Computed values

- Ge1 S2 [Pa-3, no. 205]: PBE+D3(BJ) density 4.278 g/cm³, mean distance to the nearest neighbour 2.442 Å, lattice constant a 5.966 Å, shortest distance from Ge to another atom 2.442 Å; vs measured: Ge1 S2 (orthorhombic, Fdd2): density = 3.01 g/cm³